* H2O(ad) on a Rh(211) slab preloaded with 1.7 C5H4Et groups per nm², 1.78 nm² cell: rev-vdW-DF2 (remark: this method missed its lab check on clean surfaces; the clean surface's cell may differ in width) ΔΔE_ads vs. clean surface (positive = weaker binding) 0.05 eV
* Si(110), with one H on each top Si atom, etch step (*Si)(*SiH)2Si• + Cl2(g) → (*Si)(*SiH)2SiCl + Cl(g) (the dangling bond taking Cl from Cl2), 1.25 nm² cell: rev-vdW-DF2//r2SCAN+rVV10 (remark: not checked against measurements; other bonds change too) desorption energy of the gas-phase product 1.75 eV
* freestanding ZnO thin film with (0001) orientation and 6 cation layers derived from the wurtzite structure (P63mc), 2×2 cell, with 3 × (F⁻ added on the positive face and H⁺ added on the negative face) per 36 Å² cell: r2SCAN+rVV10 (remark: not checked against measurements) effective coordination number (ECN) in cation layer 1, counting from the positively polarised face 5.2, effective coordination number (ECN) in cation layer 2, counting from the positively polarised face 3.9, effective coordination number (ECN) in cation layer 3, counting from the positively polarised face 3.9, effective coordination number (ECN) in cation layer 4, counting from the positively polarised face 3.9, effective coordination number (ECN) in cation layer 5, counting from the positively polarised face 3.9, effective coordination number (ECN) in cation layer 6, counting from the positively polarised face 3.8
* Sb impurity at the Σ7 (21-30)[0001] symmetric tilt grain boundary in hexagonal close-packed Ru, substituting for Ru 2.7 Å from the boundary plane, one solute atom per 0.61 nm²: r²SCAN (remark: this method missed its lab check) energy change on moving the solute from a substitutional site in bulk Ru to the segregation site -0.81 eV
* CO adsorbed on Al-terminated RuAl(100) precovered with 11.2 CO per nm², 1.07 nm² cell: rev-vdW-DF2 intra-adsorbate C–O bond length 1.13 angstrom
* hydrogen interstitial (H_i) in amorphous In-Nb oxide with In:Nb = 5:1: DD-PBE0 (remark: a learned potential made the glass; not checked against measurements; some of its traps are shallow in r2SCAN, and may ionise in a larger cell) standard deviation over sites of the energy difference ΔE (hydroxyl adjacent to two trapped electrons minus hydride) at charge -1 0.36 eV
* interstitial oxygen in low-density amorphous InGaZnO4 (5.53 g/cm³), at a site where it rests at charge 0 as a peroxide ion, with O bonded to Ga at 1.94 Å, In at 2.19 Å, and O bonded to Ga at 2.02 Å, In at 2.14 Å: DD-PBE0 (remark: a learned potential made the glass; not checked against measurements, and a related check on crystals missed; a single hole may be bound too weakly; one site in one model) effective U of the defect -1.17 eV
* near-interface Si dangling bond with three Si back-bonds at HfO2/Si(001), 0.6 Å into the Si from interface 1, the upper (001) face of Si against HfO2, total charge 0, reaction: Si-H + NH3 → Si-NH2 + H2: RPBE (remark: one path at one site in one model; the bonds that change differ from those named; not checked against measurements) ΔEIS relative to a lone neutral passivated DB and NH3 gas 1.54 eV, saddle-point energy measured from the neutral passivated site and a gas-phase NH3 molecule at infinite separation 1.90 eV, relative energy of the final state (zero = neutral passivated site alone + NH3 gas) 1.41 eV